In2GaSbAs2 [P3m1]
functional: r2SCAN meta-GGA
polycrystalline shear modulus in the Voigt-Reuss-Hill approximation: 28.99 GPa
Hill-averaged Young's modulus: 73.92 GPa
elastic tensor component C11: 96.70 GPa
elastic tensor component C12: 36.09 GPa
elastic tensor component C13: 29.26 GPa
elastic tensor component C33: 109.8 GPa

monoclinic ordered In0.125Ga0.75Al0.125N [Cm, no. 8], uniaxial strain ∥ [100]: +1.5%
functional: PET-OMAD-S (machine-learned potential)
energy relative to the unstrained structure: 2.275 meV per atom
σ (uniaxial, tension positive): 4.144 GPa

WMo2S6, 2D sheet
functional: DFT (PBE)
m_e*: 0.41 m₀

Rb2Au2Hf2PN3 [Fmm2]
functional: vdW-DF-cx
calculated lowest direct bandgap: 0.868 eV

rhombohedral AgVS3 [R3c, no. 161]
functional: r2SCAN meta-GGA
formation energy: -0.52 eV atom⁻¹

rhombohedral ordered ScIn0.5Ga0.5O3 [R3, no. 146], uniaxial strain ∥ [0001]: -1%
functional: SevenNet-0 (machine-learned potential)
mean atomic volume: 11.7 A^3/atom

trigonal Ga3P2As [P3m1, no. 156], +1.8% shear deformation between [1-100] and [0001]
functional: PW91
remark: doubtful
m_e*: 0.18 m₀

rhombohedral ordered InGa0.5Al0.5O3 [R3, no. 146]
functional: DFT (PBEsol)
formation energy: -2.03 eV atom⁻¹

monoclinic ordered Al0.25In0.5Ga0.25N [Cm, no. 8]
functional: DFT (PBE)
cell length a: 12.37 Å
lattice parameter b: 3.360 Å
unit-cell parameter c: 5.869 Å
density: 5.886 g cm⁻³
nearest-neighbor distance averaged over all atoms: 1.993 Å
conventional-cell β: 117.9 deg

In2GaN3 [Cc]
functional: HSE06@PBE
calculated band gap: 0.99 eV

CuRh2O4 [Fd-3m], at 3 GPa
functional: PW91+U
magnetic moment: 0.11 μB/atom

orthorhombic ordered Ge0.375Si0.625 [Cmm2, no. 35], uniaxial strain ∥ [010]: +0.8%
functional: GFN1-xTB (tight binding)
mean atomic volume: 22.9 A^3/atom

hexagonal ordered W0.5Mo0.5O2 [P-6m2, no. 187], biaxially strained by -3% in the (0001) plane
functional: PET-OMat-S+D3(BJ) (machine-learned potential)
min. optical phonon freq. at Γ (imag. as negative): 23.42 1/cm

trigonal ScVCl6 [P-31m, no. 162]
functional: vdW-DF-cx
DOS within ~0.2 eV of E_F: 0.740 states/eV per atom
DOS spin polarization near E_F: 100 %
maximum local spin moment: 1.772 μ_B

TiMoS4 [P-6m2], -3% biaxial strain in the (0001) plane
functional: GFN1-xTB (tight binding)
remark: doubtful: it relaxed to a cell whose proportions differ from the given one's by over 8%
mean atomic volume: 16.8 A^3/atom

rhombohedral CoNi4Si10 [R-3m, no. 166], uniaxial strain ∥ [0001]: -2%
functional: DFT (PBE)
DOS within ~0.4 eV of E_F: 0.239 states/eV per atom
energy relative to the unstrained structure: 3.898 meV per atom
σ (uniaxial, tension positive): -4.855 GPa

orthorhombic ordered ZnSe0.25Te0.75 [Pmm2, no. 25]
functional: DFT-LDA
m_e*: 0.09 m₀

Au3PdCu4Sn4 [Amm2], -2.25% uniaxial strain along [100]
functional: DFT (PBE)
DOS within ~0.4 eV of E_F: 0.293 states/eV per atom
σ (uniaxial, tension positive): -2.598 GPa

cubic Au2NiAg [F-43m, no. 216], with the lattice vectors of Cu2NiAg
functional: DFT (PBE)
nearest-neighbor distance averaged over all atoms: 2.577 Å
average Au-site bond length (8 nearest neighbors): 2.577 Å

tetragonal Ca4SnBi [P4mm, no. 99]
functional: PET-MAD-S 1.6 (machine-learned potential)
formation energy: -0.78 eV atom⁻¹

monoclinic Ir2CoNi5Si8 [Pm, no. 6], pressurized to 1.5 GPa
functional: PET-OMAD-S (machine-learned potential)
mean atomic volume: 12.3 A^3/atom

orthorhombic MnCoNi2 [Pmmm, no. 47], biaxially strained by -0.8% in the (001) plane
functional: DFT (PBE)
remark: not the ground state
mean atomic volume: 11.3 A^3/atom

CsCl-type CoSi [Pm-3m, no. 221]
functional: WC
DOS within ~0.2 eV of E_F: 0.902 states/eV per atom
DOS spin polarization near E_F: -51.97 %
maximum local spin moment: 0.466 μ_B
energy difference ΔE with respect to the P213 phase: 211.5 meV per atom

tetragonal ordered AlP0.4As0.4Sb0.2 [I-4m2, no. 119], with the lattice vectors of Ga5P2As2Sb
functional: PW91
remark: doubtful
harmonic average of the effective mass of holes over crystal directions: 0.404 m₀